FePdSb (space group P4/nmm)
functional: HSE12s
magnetization M: 1.11 Bohr magnetons per atom

Ba2MnO3 (space group P-3m1), under an applied pressure of 8 GPa
functional: PBEsol
magnetization M: 0.83 Bohr magnetons per atom

Cr3ScTi2 (space group P4/mmm)
functional: rMS-RPBEl
remark: doubtful
magnetization M: 0.00 Bohr magnetons per atom

Fe2TeSe6 (space group P42/mnm)
functional: PBEsol
magnetization M: 0.40 Bohr magnetons per atom

CuN2Ni7 (space group P4/mmm)
functional: MVS
magnetization M: 0.34 Bohr magnetons per atom

Gd2Mn2O7 (space group C2/m), ε_[100] = -3.6%, uniaxial
functional: PBEsol+SOC
magnetization M: 1.81 Bohr magnetons per atom

InMn2Ti (space group P4/mmm), with the lattice vectors of TiMn2Al
functional: rSCAN
remark: doubtful
magnetization M: 0.77 Bohr magnetons per atom

VSn3S7Se (space group P3m1), -1% biaxial strain in the (0001) plane
functional: HSE06+D3(BJ)
magnetization M: 0.08 Bohr magnetons per atom